Formula & Symmetry & Case & Functional & Result \\
\hline
cubic LiCu2Si(1 1 0) slab & Fm-3m, cubic & 6.0 Å thick film & rMS-RPBEl & electron work function 4.07 eV \\
PbZnSeTe & P3m1 & sheet, 2 layers & HSE06+D3 & average nearest-neighbor distance 2.680 Å; vertical height h between the lowest and highest atoms 13.60 Å; average spacing between neighboring layers 8.008 Å \\
rhombohedral Pt2NiAg(11-20) slab & R-3m, rhombohedral & 6.8 Å thick film & DFT-PBEsol & calculated VBM–CBM gap 0.00 eV \\
tetragonal Li2Cu2TiS4(0 0 1) slab & I-42m, tetragonal & 16.8 Å thick film & DFT-PBEsol & E_vac − E_VBM 3.81 eV \\